Simulation summary

## GaHf2N in P6_3/mmc, #194
DFT-PBEsol results
rigidity modulus: 110 GPa
Young's modulus E: 273 GPa

## Al4CoFe3 in P4/mmm, #123
DFT (r2SCAN) results
rigidity modulus: 99 GPa
Young's modulus E: 242 GPa

## La5AsS4 in I4/mmm
r²SCAN+rVV10 results
rigidity modulus: 44 GPa
Young's modulus E: 113 GPa

## Cu5Cr2O10 in P-1
r²SCAN+U results
rigidity modulus: 35 GPa
Young's modulus E: 90 GPa

## Ge2O6Zr in P-31m, #162
DFT (r2SCAN) results
rigidity modulus: 126 GPa
Young's modulus E: 321 GPa

## AgCd3 in P-6m2, #187
DFT (r2SCAN) results
rigidity modulus: 26 GPa
Young's modulus E: 69 GPa

## NbPd15Se32 in P1, #1
DFT (r2SCAN) results
rigidity modulus: 24 GPa
Young's modulus E: 63 GPa

## Sr2Mg2Bi3 in C2/m
r²SCAN+rVV10 results
rigidity modulus: 23 GPa
Young's modulus E: 56 GPa

## Cu6GeZn in P-6m2, #187
r²SCAN+rVV10 results
rigidity modulus: 50 GPa
Young's modulus E: 136 GPa

## LuY7Ni4F32 in Cm
r²SCAN+U results
rigidity modulus: 41 GPa
Young's modulus E: 105 GPa

## ScHfGaGe3 in Amm2
DFT (r2SCAN) results
rigidity modulus: 71 GPa
Young's modulus E: 173 GPa

## C4RuSc3 in Immm, #71
r²SCAN+rVV10 results
rigidity modulus: 124 GPa
Young's modulus E: 307 GPa